Computed values

We ran PBE on Ca3CdF8 [Cmmm] (-3% uniaxial strain along [001]) and found that its maximum distance from Ca to its first-shell neighbors is 2.409 Å and its mean transverse normal strain is 1.063 %.